DFT results

tetragonal rubidium dihydrogen phosphate was studied in DFT (r2SCAN), where its magnitude of the H quadrupole coupling constant equals 0.033 MHz, its highest H NQR frequency equals 0.026 MHz, its V$_{zz}$(P) equals 0.50 ×10²¹ V/m², its asymmetry parameter η of the P EFG tensor equals 0.00, its V$_{zz}$(O) equals 9.22 ×10²¹ V/m² and its asymmetry parameter η of the O EFG tensor equals 0.53.
the copper manganese selenide Cu$_{3}$MnSe$_{4}$ [P$\bar{4}$3m] was studied in DFT (r2SCAN), where its V$_{zz}$(Cu) equals -1.44 ×10²¹ V/m², its asymmetry parameter η of the Cu EFG tensor equals 0.00, its magnitude of the Cu quadrupole coupling constant equals 7.68 MHz, its highest Cu NQR frequency equals 3.84 MHz, its V$_{zz}$(Mn) equals 0.00 ×10²¹ V/m² and its V$_{zz}$(Se) equals 4.97 ×10²¹ V/m².
CaPb$_{2}$TeO$_{6}$ [P2$_{1}$/c] was studied in DFT (r2SCAN), where its ΔE$_{f}$ equals -1.72 eV/atom.
intermetallic MoRh$_{2}$Pt$_{4}$ [C2/m] was studied in DFT (r2SCAN), where its interband part of Im ε(ω) at a photon energy of 0.5 eV equals 167, its interband part of Im ε(ω) at a photon energy of 0.75 eV equals 117, its interband part of Im ε(ω) at a photon energy of 1 eV equals 94, its interband part of Im ε(ω) at a photon energy of 1.25 eV equals 70, its interband part of Im ε(ω) at a photon energy of 1.5 eV equals 60 and its interband part of Im ε(ω) at a photon energy of 2 eV equals 42.
Within r²SCAN+rVV10, the cesium lanthanum bismuth sulfide Cs$_{2}$LaBiS$_{4}$ [P2/m] is found to have a hole effective mass along the a axis of 0.35 mₑ, an effective hole mass along the ab-plane normal of 1.8 mₑ and a hole effective mass along the b axis of 2.2 mₑ.
Within DFT (r2SCAN), La3Pt2Si3 [Cmcm] is found to have a number of 5d electrons per lanthanum atom in filled states of 2.1, a band center ε_5d − E$_{F}$ of occupied La states of -2.53 eV, a number of 4f electrons per lanthanum atom in filled states of 0.2, a band center ε_4f − E$_{F}$ of occupied La states of -1.85 eV, a number of 5d electrons per platinum atom in filled states of 8.9 and a band center ε_5d − E$_{F}$ of occupied Pt states of -3.71 eV.
Within DFT (r2SCAN), AgTiS2 [R-3m] is found to have an average volume per atom of 19.2 Å³/atom.
HfZrTiNi$_{3}$PdAs$_{4}$ [Pm] was studied in DFT (r2SCAN), where its number of 3d electrons per nickel atom in filled states equals 8.9, its band center ε_3d − E$_{F}$ of occupied Ni states equals -2.21 eV, its number of 4d electrons per palladium atom in filled states equals 9.1, its band center ε_4d − E$_{F}$ of occupied Pd states equals -3.92 eV, its number of 4s electrons per arsenic atom in filled states equals 1.6 and its band center ε_4s − E$_{F}$ of occupied As states equals -12.21 eV.
Sr$_{4}$Ca$_{4}$Mn$_{7}$TiO$_{24}$ [Cm] was studied in r²SCAN+U, where its effective mass of electrons equals 0.50 mₑ.
Within DFT (r2SCAN), Hg$_{3}$Se$_{2}$F$_{2}$ [I2$_{1}$3] is found to have a number of 5d electrons per mercury atom in filled states of 9.9, a centroid of the occupied Hg 5d PDOS (E$_{VBM}$ = 0) of -5.21 eV, a number of 4p electrons per selenium atom in filled states of 4.6, a centroid of the occupied Se 4p PDOS (E$_{VBM}$ = 0) of -1.84 eV, a number of 2p electrons per fluorine atom in filled states of 5.8 and a centroid of the occupied F 2p PDOS (E$_{VBM}$ = 0) of -1.48 eV.
Ca$_{2}$Te$_{2}$O$_{7}$ [Cm] was studied in DFT (r2SCAN), where its average volume per atom equals 14.5 Å³/atom.
the rubidium lanthanum titanium sulfide RbLaTiS$_{4}$ [P2$_{1}$/m] was studied in r²SCAN+rVV10, where its ⟨V$_{Bader}$⟩(Rb) equals 28.6 Å^3, its ⟨V$_{Bader}$⟩(La) equals 21.4 Å^3, its ⟨V$_{Bader}$⟩(Ti) equals 9.8 Å^3 and its ⟨V$_{Bader}$⟩(S) equals 33.7 Å^3.
intermetallic Pr$_{3}$Ag$_{4}$Sn$_{4}$ [Immm] was studied in DFT (r2SCAN), where its number of 5d electrons per praseodymium atom in filled states equals 2.2, its band center ε_5d − E$_{F}$ of occupied Pr states equals -2.02 eV, its number of 4d electrons per silver atom in filled states equals 9.8, its band center ε_4d − E$_{F}$ of occupied Ag states equals -5.06 eV, its number of 5s electrons per tin atom in filled states equals 1.4 and its band center ε_5s − E$_{F}$ of occupied Sn states equals -7.57 eV.
Within DFT (r2SCAN), TmAu2 [I4/mmm] is found to have a mean imaginary dielectric constant ε₂ due to interband transitions at wavelengths of 800 to 2500 nm of 10.
orthorhombic silicon diarsenide was studied in r²SCAN+rVV10, where its pressure coefficient of the band gap dE_g/dP equals -144 meV/GPa, its theoretical volume deformation potential of the band gap a$_{V}$ equals 2.91 eV, its theoretical logarithmic volume derivative of the minimum direct bandgap equals 3.64 eV and its K equals 20.2 GPa.
the thallium gold sulfide Tl$_{2}$Au$_{4}$S$_{3}$ [Pmmn] was studied in r²SCAN shifted to the HSE06 gap, where its refractive index at 589 nm for light polarized along a equals 3.97, its refractive index n along [010] at λ = 589 nm equals 3.56 and its refractive index at 589 nm for light polarized along c equals 3.80.